Simulation summary

non-crystalline SiO₂, one Cl2 molecule, at one cell's bottleneck, in a ring of 9 Si and 9 O atoms, centred 2.17 Å from the nearest atom of the undisturbed glass, closest contact Cl to O 2.71 Å by r2SCAN+rVV10 (remark: a learned potential made the glass) → distance covered in the barrier-crossing hop 6.3 Å, maximum displacement of any glass atom between the initial and final states of the hop 0.6 Å, barrier height of that single hop above the higher of its two minima, at coarser numerical settings 1.05 eV, activation energy for that single hop out of the deeper well (coarser computational settings) 1.86 eV
θ-Al₂O₃, point defect N_O, charge +2, spin 1/2, on the O site with 3 Al at a mean 1.83 Å, about C1 symmetry, nucleus: O with 1 N at 1.38 Å and 2 Al at 1.85 to 2.24 Å, 1.38 Å from the atom with the most spin by HSE06 → principal component of A(¹⁷O) with the smallest absolute value 12.1 MHz, ¹⁷O HFC principal value Aii (second largest in magnitude) 14.4 MHz, ¹⁷O principal hyperfine coupling constant (largest in magnitude) -95.3 MHz, core correction A1c to the ¹⁷O Fermi-contact hyperfine coupling 28.4 MHz
InGaZnO₄ (amorphous, low density, 4.75 g/cm³), O atom (of a hydroxyl; neighbours Zn at 2.09 Å (which has 4 O), Zn at 2.11 Å (4 O), In at 2.26 Å (6 O); H at 0.975 Å; 0.98 Å from the defect) at interstitial H (charge +1; as a hydroxyl; nearest metals Zn at 2.4 Å, In at 2.5 Å, Zn at 2.6 Å, Ga at 3.3 Å and Ga at 3.7 Å) by LAK on r2SCAN geometries (remark: such values missed their lab check; a learned potential made the glass) → ¹⁷O C_Q -5.54 MHz, EFG asymmetry parameter η 0.40
PF₃ on CoSi(100) with mixed Co/Si termination, 1.17 nm² cell by rev-vdW-DF2 → surface work function at 3.4 adsorbates/nm² 5.47 eV, mean net charge per adsorbate from Bader analysis, coverage 3.4 per nm² -0.04 e, surface work function at 4.3 adsorbates/nm² 5.52 eV, mean net charge per adsorbate from Bader analysis, coverage 4.3 per nm² -0.04 e, surface work function at 5.1 adsorbates/nm² 5.56 eV, mean net charge per adsorbate from Bader analysis, coverage 5.1 per nm² -0.03 e
gas-phase reaction SbCl2(OSiMe3) → SbCl2 + OSiMe3 by ωB97M-V//PBE0-D3(BJ) (remark: not checked against measurements) → reaction enthalpy for bond cleavage at 298 K 372.9 kJ/mol, G(products) − G(reactants) at 298 K and 1 bar 318 kJ/mol, G(products) − G(reactants) at 500 K and 1 bar 278 kJ/mol, G(products) − G(reactants) at 700 K and 1 bar 239 kJ/mol
acid hydrolysis reaction [B(OH)₂F–F]⁻(aq) + H₃O⁺(aq) (B–F cleavage), 3 further explicit waters, etchant at 1 mol/L, dissociative path by ωB97M-V/SMD//B3LYP-D4 (remark: this method missed its lab check) → effective activation Gibbs energy at 25 °C (maximum rise above the lowest preceding minimum, reactants included) 47.3 kJ/mol, base-10 logarithm of the per-bond Eyring rate in s⁻¹ at 25 °C and an etchant concentration of 1 mol L⁻¹ 4.5, log_10 of the per-bond second-order Eyring rate constant (M⁻¹ s⁻¹) at 25 °C in the dilute limit 4.7
amorphous ternary oxide containing indium and gallium in a mole ratio of 1 to 5, Ga atom (neighbours O at 1.83, 1.84 and 1.89 Å; nearest metal Ga at 2.82 Å; 3.1 Å from the defect) with the most spin in its sphere at an O vacancy holding one H (charge 0; as H on metal; the missing O was bonded to 3 Ga; nearest metals Ga at 1.8 Å, Ga at 2.0 Å, Ga at 2.7 Å, Ga at 3.1 Å and Ga at 3.4 Å) by r2SCAN (remark: not checked against measurements; a learned potential made the glass; this method's Ga and In couplings were 30 to 70% too small in two measured radicals; the isotropic part lacks core polarization; this form is never the stable one in HSE06) → ⁶⁹Ga isotropic hyperfine coupling constant 2794 MHz, smallest-magnitude ⁶⁹Ga A-tensor principal value 2720 MHz, principal ⁶⁹Ga hyperfine coupling constant of intermediate magnitude 2724 MHz, largest-magnitude ⁶⁹Ga A-tensor principal component 2939 MHz
diamond cubic Si, nearest-neighbor Siᵢ–Sn_Si pair, net spin 1 μB at charge +1 and 0 μB at charge 0, in a metastable form at charge +1 by DD-r2SCAN (remark: one charge is never the lowest (negative U); it has rearranged away from the named sites; the pair isn't bound at some charges; such values missed their lab check) → Franck–Condon relaxation energy in charge state +1 after a vertical transition from charge state 0 0.61 eV, Franck–Condon relaxation energy in charge state 0 after a vertical transition from charge state +1 0.12 eV
third intermediate in the aqueous cleavage of the Si-N bond of SiF3-N(SiH3)2 (a cluster model of silicon nitride) by HF2⁻, 3 further explicit waters, etchant at 1 mol/L, associative path; at this point: adduct by B3LYP-D4/C-PCM → Si(central)–N(leaving) bond length 1.999 Å
o-ZrO₂ (Pca2₁, polar), (111) film at +3% biaxial strain, single domain, axis 1 the long one and 3 along the polarization as counted from fluorite by LDA (remark: not checked against measurements) → elastic constant C44 75 GPa, elastic constant C55 57 GPa, elastic constant C66 97 GPa
gaseous SeHMe, name: hydrido(methyl)selenium by PBE0-D3(BJ)//ωB97X-D3(BJ) (remark: not checked against measurements; the ion is at best metastable) → AEA to a weakly bound anionic complex of fragments -0.45 eV
amorphous HfO₂ with one added Al atom, charge +3, Fermi level at mid-gap, mean over cells' lowest sites by HSE06 on r2SCAN geometries (remark: not checked against measurements; a learned potential made the glass; the glass settled further in some cells) → dissolution energy with respect to a free Al atom -7.20 eV
O-covered Ir(111) (0.25 ML, fcc sites, 2×2), Ti atom (bonded to 4 N, and to O of the surface) of intact adsorbed Ti(NMe2)4, coverage 0.98 per nm² by r2SCAN on r2SCAN+rVV10 geometries (remark: partly dissociated, with a bond stretched by over 18%) → ground-state partial charge on Ti from Bader analysis 2.02 e, Bader charge on core-ionised Ti, counting the hole's positive charge 1.69 e, Bader electron gain ΔN of the adsorbate in response to core ionization (overestimates the transferred charge) 0.99
BAs (space group F4̄3m), in tension along [110], other stresses relaxed by PBEsol (remark: not checked against measurements) → engineering tensile strain at peak stress 22.5 %
isolated neutral S–Te atom pair, lowest electronic state found, relative to the separate atoms by scalar-relativistic PBE0 (remark: not checked against measurements) → E_int at R = 1.3 Å 42.65 eV, E_int at R = 1.4 Å 26.86 eV, E_int at R = 1.5 Å 15.87 eV, E_int at R = 1.6 Å 8.390 eV, E_int at R = 1.8 Å 0.213 eV, E_int at R = 2 Å -2.918 eV
dissociation step *Ru(PF₂)₂(PF₃)₂ → *Ru(PF₂)(PF₃)₂ + *PF₂ on the (0001) facet of Ru by r2SCAN+rVV10//rev-vdW-DF2 (remark: the same calculation in rev-vdW-DF2 missed its lab check) → forward barrier Ea,fwd, referenced to the adsorbed reactant 0.26 eV
Ni (space group Fm3̄m), O–vacancy complex, ferromagnetic, vacancies in equilibrium, under 1 bar each of H2O and H2, if no compound forms by r2SCAN on rescaled RPBE geometries (remark: not checked against measurements; this functional tends to overestimate metals' moments) → log₁₀ ceq (dissolved O atoms per host atom, T = 100 °C) -41.0, log₁₀ ceq (dissolved O atoms per host atom, T = 400 °C) -23.1, log₁₀ ceq (dissolved O atoms per host atom, T = 800 °C) -14.6
gas-phase reaction Al(CH3CH(CH2)CH3)2Br → AlBr + CH3CH(CH3)CH2CH2CH(CH3)CH3 by r2SCAN-D4//PBE0-D3(BJ) (remark: not checked against measurements) → molar reaction enthalpy at 298 K 111.3 kJ/mol
gaseous CF3OCH3, name: methyl trifluoromethyl ether by ωB97M-V without VV10//ωB97X-D3(BJ) → dipole moment 2.48 D, isotropic static electronic polarizability 5.13 Å^3
H_i point defect near the interface of a-HfO₂ on a-InGaZnO₄, 0.3 Å into the amorphous HfO2 from interface 1, bonded to 1 O at charge +1, bonded to 1 In + 1 Zn at charge -1 by r2SCAN (remark: one site in one model; a metastable level in HSE06; its depth differs with its charge; the same calculation in HSE06 missed its lab check) → (0/-1) charge transition level above the a-InGaZnO₄ VBM 0.32 eV
Cs₂In₃ (space group I4/mmm), r2SCAN structure by PBEsol + Boltzmann transport with a constant relaxation time (remark: the same calculation in r2SCAN missed its lab check on Hall coefficients for a constant mean free path; its Fermi surface is small, so slight doping could change this greatly; it has a gap, or nearly one, in some functional, so may be no metal; the mean Hall coefficient's sign depends on the scattering that is assumed; may not be converged; so anisotropic that a polycrystal's value can lie far from the mean) → initial slope dρ_H/dB of the ordinary Hall resistivity for B ∥ a at 295 K (negative if electron-like) -36.8 ×10⁻¹⁰ m³/C, 295 K low-field ordinary Hall coefficient (B along c, electrons negative, holes positive) -185 ×10⁻¹⁰ m³/C, low-field ordinary Hall constant at 295 K, averaged over field directions (positive if hole-like) -86.3 ×10⁻¹⁰ m³/C
homogeneous gas reaction SiH₄ + SiH₂ → Si₂H₆ (bond insertion) by transition-state theory with Eckart tunneling on ωB97M-V//ωB97X-D3(BJ) (remark: this method missed its lab check on rates; part of the path wasn't followed, so the barrier may be higher; overstated, as the saddle lies below the reactants; may be far slower at low pressure) → log10 rate constant (cm3 molecule-1 s-1, 100 °C, high-P limit) -9.3, log10 rate constant (cm3 molecule-1 s-1, 200 °C, high-P limit) -9.3, log10 rate constant (cm3 molecule-1 s-1, 300 °C, high-P limit) -9.5, log10 rate constant (cm3 molecule-1 s-1, 400 °C, high-P limit) -9.7
loss of one H atom from adsorbed CHNH to the Al/Ir-terminated IrAl(110) surface, leaving HCN* and H* by harmonic transition-state theory on rev-vdW-DF2 (remark: this method missed its lab check on barriers) → log10 kf(200 °C) in s⁻¹ -0.5, log10 kf(300 °C) in s⁻¹ 2.0, log10 kf(400 °C) in s⁻¹ 3.7, log10 kb (s⁻¹ per site, unit coverages) at 300 °C 2.1
gaseous WF3(OH), name: trifluoro(hydroxo)tungsten by ωB97X-D3(BJ) → distance between the central W atom and a coordinating F atom 1.841 Å, interatomic distance d(W-O) 1.823 Å, smallest ∠(F–W–F) 89 deg, largest ∠F–W–F 160 deg, narrowest F–W–O angle 94 deg, maximum F-W-O angle 159 deg
the reaction Al(CH3)2* + MoF6* → Al(CH3)2F* + MoF5* on Mo(111) by RPBE//rev-vdW-DF2 (remark: this method puts whole depositions too far uphill) → reaction energy with each species adsorbed separately -2.12 eV
non-crystalline ZrSiO₄, reaction Zr-O + H2O → Zr-OH + H-O of one molecule with one Zr-O bond, at one 2.02 Å bond picked for a low product, with the attacked Zr bonded to 6 O, and the leaving O to 3 Zr at angles of 92° and 159° to the bond by r2SCAN+rVV10 (remark: this method missed its lab check on reaction energies; a learned potential made the glass; other bonds change too; the search is unsure in glasses with a metal; the attacked bond doesn't fully break) → reaction energy relative to the gas-phase molecule and the pristine glass (negative = exothermic) -1.56 eV
Ti-substituted wurtzite ZnO (cation-site fraction 4.17%) with compensating cation vacancies (cation-site fraction 4.17%), stress-free, one quasi-random Zn44Ti2O48 cell by r2SCAN+rVV10 → mean atomic charge of Zn from Bader analysis 1.29 e, mean atomic charge of Ti from Bader analysis 2.21 e, mean atomic charge of O from Bader analysis -1.28 e
gas-phase dissociative electron attachment e⁻ + InMe2(dmp) → InMe2⁻ + dmp, dmp: 3-dimethylaminopropyl by B2GP-PLYP-D3(BJ)//ωB97X-D3(BJ) (remark: not checked against measurements) → reaction threshold energy from thermochemistry at 0 K 2.05 eV
clean (110) surface of tungsten, reaction HfCl4 → HfCl3* + Cl* at a full inhibitor layer of acetic acid (bound by AcOH → C2H3O2* + ½ H2; 7.4 per nm²), 1.48 nm² cell by rev-vdW-DF2//r2SCAN+rVV10 (remark: not checked against measurements; from a constrained structure, not a true saddle; the inhibitors move aside, over an unknown barrier; the top may be a constrained point on the way into the layer) → ETS − E(separated reactants) 0.98 eV, reaction barrier from the adsorbed state 1.78 eV, change in transition-state energy due to the inhibitor (inhibited − uninhibited, most favorable site on each) 3.60 eV
gas-phase reaction InH2(OiPr) → InH + iPrOH by transition-state theory on r2SCAN-D4//PBE0-D3(BJ) (remark: not checked against measurements) → lg(k∞/s⁻¹) at T = 200 °C -4.8, lg(k∞/s⁻¹) at T = 300 °C -1.7, lg(k∞/s⁻¹) at T = 400 °C 0.5
electron-impact ion-pair formation from gas-phase ReS₃ giving ReS₂⁺ and S⁻ by B2GP-PLYP-D3(BJ)//ωB97X-D3(BJ) (remark: not checked against measurements; spin-contaminated; a ground state's spin is unsure) → reaction threshold energy from thermochemistry at 0 K 11.46 eV
t-Hf₀.₅Zr₀.₅O₂:Gd (P42/nmc) with 6.25% Gd on the cation sublattice and 1.56% charge-compensating V_O on the O sublattice, clamped to the polar phase's (001) plane at +3% biaxial strain, in its own lowest orientation, one quasi-random Hf15Zr15Gd2O63 cell by r2SCAN (remark: the same calculation in r2SCAN+rVV10 missed its lab check; the tetragonal cell is distorted, and is tetragonal only on average) → mean static dielectric constant at fixed strain 26.0, static εzz at fixed strain, z along the film normal and the fourfold axis normal to z 25.3, ε_min^S (static, smallest principal value) 22.4, intermediate principal static dielectric constant at constant strain 25.4, ε_max^S (static, largest principal value) 30.1